DFT results

Crystal, Space group, Functional, Result
Sr2CaWN4, Pmn21, r2SCAN, energy above hull 55 meV/atom; cohesive energy 5.26 eV/atom; density 5.10 g/cm³; formation energy with spin-orbit coupling -1.157 eV/atom
Th5Np3S8, R-3m, r2SCAN, volume 23.0 Å³ per atom
LaCo2Si, Cmcm, r2SCAN, mean Bader charge (La) 1.44 e; mean Bader charge (Co) -0.61 e; mean Bader charge (Si) -0.22 e
YRuRhB2, I-4m2, r2SCAN, field gradient Vzz (Rh) 13.4 ×10²¹ V/m²; field gradient's asymmetry (Rh) 0.00; field gradient Vzz (B) 1.25 ×10²¹ V/m²; field gradient's asymmetry (B) 0.34; quadrupole coupling size (B) 1.23 MHz; highest NQR line (B) 0.627 MHz
ScPt2Cu, P4/mmm, r2SCAN, colour CIELAB (L*) 82; colour CIELAB (a*) 2; colour CIELAB (b*) 0.00; colour CIELAB (C*) 2
Na4Ti5O12, C2/m, r2SCAN, bulk over shear modulus 1.61; longitudinal sound speed 6.88 km/s; transverse sound speed 4.01 km/s; mean sound speed 4.45 km/s; Debye temperature 585 K; minimum lattice thermal conductivity 1.6 W/(m K)
La2MgPt3Ga4, P-4m2, r2SCAN, elastic constant (C11) 145 GPa; elastic constant (C12) 80.3 GPa; elastic constant (C13) 94.0 GPa; elastic constant (C33) 149 GPa; elastic constant (C44) 46.9 GPa; elastic constant (C66) 19.9 GPa
NiPtHfO6, P42nm, r2SCAN+U, log moment slope with log volume 2.66; hydrostatic bulk modulus 166 GPa
Sc3RuZn8, P3m1, r2SCAN, colour CIELAB (L*) 77; colour CIELAB (a*) 2; colour CIELAB (b*) 1; colour CIELAB (C*) 2
Na3OsO4, P2/c, r2SCAN, energy above hull 0.0 meV/atom; cohesive energy 4.44 eV/atom; density 5.73 g/cm³; formation energy with spin-orbit coupling -1.601 eV/atom
Sc2NiIn, P4/mmm, r2SCAN, permittivity at 633 nm (ε1) 5.4; permittivity at 633 nm (ε2) 12
Sc3HfNi8, R3m, r2SCAN, volume 13.4 Å³ per atom